First-principles data

- CuHfInO4 (Imma, No. 74): DFT (r2SCAN) mean electron effective mass 0.53 m_e
- CaO6Pb2W (I4/m, No. 87): DFT (PBE) (remark: doubtful) mean electron effective mass 0.86 m_e